Simulation summary

With rev-vdW-DF2, we obtain for the transition state for N penetration into the Al-terminated Al3Ti(110) surface (Γ_N = 10.0 nm⁻² (7 atoms per cell), only the most weakly bound adatom displaced, between the most stable site 0–2.15 Å deep and the most stable site 2.15–5 Å deep) (remark: the layer reconstructs the surface, and other reconstructions may be lower; a whole plane shifted sideways, so it may depend on the slab's size; the saddle leads to a state with a displaced host atom) a h_N above the clean-surface top atomic plane of -0.84 Å, a N–Al nearest-neighbour distance of 1.90 Å, a d(N–N) to the nearest other atom of the adlayer of 2.71 Å and an AIM atomic charge q_N of -2.38 e.
Calculations on H interstitial near the amorphous Y2O3/amorphous SiO2 interface (depth of 1.3 Å in amorphous SiO2 from interface 1, 1 O neighbor(s) in charge state +1, 1 Si neighbor(s) in charge state -1) with HSE (remark: one site in one model) yield a total spin magnetization in charge state +1 of 0.00 μ_B, a d(H–O), shortest bond of the H atom, q = +1 of 0.975 Å and a q_IAO(H), charge state +1 of 0.40 e.
Calculations on interstitial H near the interface of pseudomorphic In0.5Ga0.5P on GaAs(001) (0.4 Å into the GaAs from interface 1, bonded to 1 P at charge +1, bonded to 1 Ga at charge -1) with HSE (remark: one site in one model; its depth differs with its charge; this method missed its lab check) yield a thermodynamic charge transition level ε(+1/-1) referenced to the GaAs valence band maximum of 0.85 eV, a (+1/-1) charge transition level below the CBM of GaAs of 0.40 eV, a thermodynamic charge transition level ε(+1/-1) referenced to the In0.5Ga0.5P valence band maximum of 1.20 eV and a (+1/-1) charge transition level below the CBM of In0.5Ga0.5P of 0.56 eV.
With RPBE on rescaled r²SCAN geometries, we obtain for an isolated 1.1 nm thick (100) slab of CoSi (#198) (film of 20 atomic layers, two mixed Co/Si surfaces cut 0.87 Å above the underlying Co/Si layer, top surface covered with an ordered chlorine adlayer of 5.2 atoms nm⁻²) (remark: this method missed its lab check on elements' work functions) a WF (avg. of top and bottom faces) of 4.88 eV.
With rev-vdW-DF2, we obtain for cleavage of Si3H8* into SiH3SiH2SiH2* + H* on a NbSi2(10-12) slab terminated by Si and pre-covered by 7.8 CH3 per nm² (1.53 nm² of surface per periodic cell) (remark: this method missed its lab check on clean surfaces' barriers; the surface itself rearranges; it may split as it lands; may include a further rebuilding of the surface; getting through the layer probably has a higher barrier; the top lies below the separated reactants or products) an energy barrier for the surface reaction from the adsorbed initial state of -0.02 eV.
Calculations on NNb (#225) ((100) equi-biaxial tensile straining with free Poisson relaxation perpendicular to the plane) with r²SCAN (remark: not checked against measurements; in r2SCAN the structure is unstable, or nearly so, even before it's strained; earlier instabilities weren't tested) yield a theoretical strength σth under biaxial loading (first maximum of true stress vs. strain) of 39.6 GPa, a biaxial engineering strain at peak stress of 14 % and an ideal biaxial strength normalised to the biaxial modulus (σ_max/M) of 0.051.
Calculations on the reaction CH3N(CH2)NH* → CH3N(CH)NH* + H* on Pt(111) with rev-vdW-DF2 (remark: not checked against measurements) yield a reaction energy E_rxn, non-interacting separate adsorbates of -0.05 eV.
With r²SCAN with half a core hole, we obtain for an O atom (neighbours Zn at 2.18 Å (which has 4 O), In at 2.21 Å (6 O), In at 2.23 Å (5 O), In at 2.28 Å (6 O)) in a-InZnO (In:Zn = 2:1) (defect-free quenched configuration #5, spectral broadening 1 eV, measured ZnO peak used as the energy calibration standard) (remark: such values missed their lab check; a learned potential made the glass) an O K-edge onset energy (σ = 0.25 Mb) of 530.91 eV, an O K-edge XAS centroid (528–548 eV) of 538.21 eV, an O K-edge NEXAFS peak position (1st of 2) of 533.1 eV and an O K-edge XAS peak position (peak 2 of 2) of 538.0 eV.
With HSE06 (partly with r²SCAN force constants) + T-matrix, we obtain for interstitial F in diamond cubic Si (Fd-3m) (charge -1) (remark: not checked against measurements) a lowest resonant phonon-scattering frequency, sharp or broad, from the scattering phase shifts of 2.9 THz.
Calculations on the ligand transfer F* + Zn(CH3)2 → CH3* + ZnF(CH3), which hands CH3 to a top Al atom (originally bonded to 6 F) on 6-fold site of α-AlF3(01-12) (simulation cell with a 1.92 nm² cross-section parallel to the surface) with RPBE//r²SCAN+rVV10 (remark: not checked against measurements) yield a ΔE of the deepest bound state found vs. the separated reactants of -0.37 eV and an energy of the separated products relative to the most strongly bound state found of 1.30 eV.
With r²SCAN, we obtain for an In atom (bonded to 5 O; to 6 O without the defect; 3.34 Å from the defect) at an O vacancy holding two H (charge 0; as two H on metals; the missing O was bonded to 1 In, 1 Ga and 2 Zn; nearest metals In at 2.1 Å, Zn at 2.1 Å, Zn at 2.1 Å, Ga at 2.5 Å and Zn at 3.4 Å) in amorphous multicomponent oxide with In, Ga and Zn cations in a mole ratio of 1:1:2 (remark: such values missed their lab check, which had only other elements; a learned potential made the glass) a ¹¹⁵In C_Q of -301 MHz and an EFG asymmetry parameter η of 0.80.
With G0W0@ωB97X-D3(BJ)//ωB97X-D3(BJ), we obtain for gaseous IrCl(CO) (name: carbonylchloroiridium) (remark: not checked against measurements) a binding energy of occupied level 7, counted from the highest, with levels of like energy grouped of 12.0 eV, a binding energy of occupied level 8, counted from the highest, with levels of like energy grouped of 12.1 eV, a binding energy of occupied level 9, counted from the highest, with levels of like energy grouped of 12.2 eV, a binding energy of occupied level 10, counted from the highest, with levels of like energy grouped of 12.4 eV, a binding energy of occupied level 11, counted from the highest, with levels of like energy grouped of 16.6 eV and a binding energy of occupied level 12, counted from the highest, with levels of like energy grouped of 17.2 eV.